Simulation summary

* In2Au3PdCa2 (space group P3m1, No. 156), neutral Au monovacancy (next to 3 Au, 4 Ca, 3 In and 1 Pd), 32-atom cell, from the pure elements: HSE06 (remark: doubtful: it includes the strain energy of another functional's geometry) formation energy 1.00 eV
* In2LaCsBr6 (space group R3, No. 146), neutral Li interstitial, 40-atom cell: HSE06 calculated largest gap near EF 3.252 eV, calculated energy gap between occupied and unoccupied states 0.000 eV
* AgZn2GaSe4 (space group Pm), Br substituting for Se (next to 1 Ga and 3 Zn), 1 in 16: HSE06 (remark: doubtful: it includes the strain energy of another functional's geometry) substitution energy E_sub 1.13 eV
* ScSCl (space group Pmmn), sheet, 3 layers: HSE06+D3 mean NN distance 2.521 Å, z_max − z_min of the atomic positions 20.86 Å, average layer spacing d_avg 7.674 Å
* ordered Ba0.5Ca0.5Au5 (space group Pmmm, No. 47), neutral Au monovacancy (site 1 of 5), 24-atom cell, from the pure elements: PET-OMAD-S (machine-learned potential) formation energy 0.69 eV
* Zr3RuRh2 (space group P4/mmm), neutral Zr vacancy (next to 8 Rh), 24-atom cell, from the pure elements: PET-OMat-S (machine-learned potential) formation energy 1.96 eV
* CaMg5Al2 (space group C2/m): PBEsol electronic density of states near the Fermi level (within about 0.4 eV) 0.384 states/eV per atom
* IrNb8 (space group Fmmm, No. 69), neutral antisite Nb on the Ir sublattice, 36-atom cell: r2SCAN+D3(BJ)-ATM electronic density of states near the Fermi level (within about 0.4 eV) 0.958 states/eV per atom
* In6ZrY9 (space group P1, No. 1), far pair: HSE06 electronic density of states near the Fermi level (within about 0.4 eV) 0.656 states/eV per atom
* Pt5Se6Te4 (space group P-1), neutral Pt-on-Te antisite (site 1 of 2), 30-atom cell, from the pure elements: r2SCAN+SOC (remark: doubtful: it includes the strain energy of another functional's geometry) formation energy 1.22 eV
* Ga2Ca2Sr (space group I4/mmm, No. 139), La dopant on a Sr site, 1 in 5: PET-MAD-S 1.6 (machine-learned potential) substitution energy E_sub -0.11 eV
* NiTe (space group R3m, No. 160), Se dopant on a Te site, 1 in 15: optB88-vdW electronic density of states near the Fermi level (within about 0.4 eV) 0.568 states/eV per atom
* LaNa2O6I (space group R-3, No. 148), Cl dopant on an O site, 1 in 18: LDA net μ_spin per cell 1 μ_B, maximum atom-resolved spin moment 0.235 μ_B
* Ti2MoGe2 (space group P4/mbm): SevenNet-0 (machine-learned potential) second-order elastic constant C44 53.82 GPa, Poisson's ratio νH in the Hill approximation 0.364, polycrystalline longitudinal elastic wave velocity vl 5.456 km s⁻¹, speed of sound (shear waves, polycrystal) 2.520 km s⁻¹, Debye temperature ΘD from the average sound velocity 336.3 K
* RuCrNbTa (1 1 0) (space group P4mm, No. 99), 8.7 Å film: MS-PBEl (remark: doubtful: it includes the strain energy of another functional's geometry) specific surface energy 2.93 J/m²
* Al3Zn4La2Si (space group C222, No. 21), Au dopant on a Zn site (site 2 of 3), 1 in 12: vdW-DF2 (remark: doubtful: it includes the strain energy of another functional's geometry) substitution energy E_sub -0.69 eV
* IrMoTi3 (0 0 1) (space group Cmcm, No. 63), 8.8 Å film: HSE06 calculated E_gap 0.00 eV
* BaAu3Si (space group R3m), (11-20) surface, 13.5 Å film: r2SCAN (remark: doubtful: the cells may differ in a second way, such as a distortion that only some of them made, so their differences needn't come from the stated change) work function Φ 3.80 eV
* GaCoY (10-10) (space group P-62m, No. 189), 6.0 Å film: SevenNet-0 (machine-learned potential) specific surface energy 1.26 J/m²
* ZrCd3 (space group Pm-3m): LDA electronic density of states near the Fermi level (within about 0.2 eV) 0.820 states/eV per atom, mean magnitude of the group velocity on the Fermi surface 3.887 10⁵ m/s
* InCu2Mg, thin (110)-oriented layer, about 11 Å thick, with Zn for the outermost Cu: HSE06 (remark: doubtful) work function Φ 4.13 eV
* In5AlZr12N6 (space group P-62m, No. 189): PET-OMat-S (machine-learned potential) B0 124 GPa
* Rb2VSe5 (space group C2), (001) surface, 9.8 Å film: PBEsol (remark: not the ground state) specific surface energy 0.25 J/m²
* Sn8InCuAu6 (space group P-3m1, No. 164), neutral Cu self-interstitial, 48-atom cell, from the pure elements: PBEsol formation energy 0.09 eV
* Tl2CaBr4 (1 0 0) (space group C2/m, No. 12), 6.1 Å film: HSE06 IP 6.84 eV
* Sr3PbZr4Se12 (space group Pm): sX-LDA calculated E_gap 0.71 eV
* LaPtAs, (110) film, about 7 Å thick (on the ordered crystal's own axes), with Eu for the outermost La: HSE06 total magnetic moment per atom 0.93 μB per atom
* LuCrO4 (space group I41/amd): PBEsol electronic density of states near the Fermi level (within about 0.4 eV) 0.406 states/eV per atom, spin polarization P close to the Fermi level 92.98 %, maximum atom-resolved spin moment 0.786 μ_B
* Ga6Te5Se, Ge dopant on a Ga site (site 2 of 6) in a sheet, 1 in 18: LDA (remark: doubtful: it includes the strain energy of another functional's geometry) substitution energy E_sub 1.21 eV
* Rb2PuCl6 (space group P-3m1), (10-10) surface, 6.3 Å film: SevenNet-0 (machine-learned potential) specific surface energy 0.08 J/m²
* Pt2CoFe (1 0 0) (space group I4/mmm, No. 139), 5.7 Å film: BEEF-vdW total magnetic moment per atom 1.51 μB per atom
* L12 Rh3Ta, Re dopant on a Ta site, 1 in 8: PBEsol substitution energy E_sub 2.21 eV